At the r2SCAN+rVV10 level, TlBi3 [Im-3m, cubic] shows a density of 10.52 g/cm³, an energy above competing phases of 123 meV/atom, a cohesive energy of 2.39 eV/atom and a states at Fermi level of 0.74 per eV per atom.

At the DFT-r2SCAN level, ZnGa4Se5 [P-3m1, trigonal] shows a calculated Kane energy of the transition across the least direct gap of 2.61 eV.